Within LDA, a nanosheet of SnSSe [Cm] (2 monolayers) is found to have a directional harmonic mean hole mass ⟨1/mh*⟩⁻¹ of 0.392 m₀.